formula; system; method; remark; result
uncovered (0001) face of ruthenium; "surface Ru atom (bonded to 9 Ru, and to O of the adsorbate; level with the adsorbate-free surface's top heavy atom) beside intact adsorbed EtOH, surface coverage 0.99 nm⁻²"; PBEsol ΔSCF on r²SCAN+rVV10 geometries; -; "Ru 3d5/2 core-electron binding energy (CEBE) from E_F on a scale anchored to one measured line 279.86 eV; Ru 3d5/2 CLS relative to the substrate component -0.14 eV"
clean RuAl(110) slab; "surface Ru atom (bonded to 6 Al and 4 Ru, and to Ge and Cl of the adsorbate; 0.2 Å above the adsorbate-free surface's top heavy atom) beside reacted GeCl4 (split into ClGe (on Ru) and 3 × Cl (on Al and Ru)), surface coverage 1.00 nm⁻²"; r²SCAN ΔSCF on r²SCAN+rVV10 geometries; "its lab check passed, but had no case like this; its calibration, in a metal, may not carry over; other products may be lower"; Ru 3d5/2 core-electron binding energy (CEBE) from E_F on a scale anchored to one measured line 278.99 eV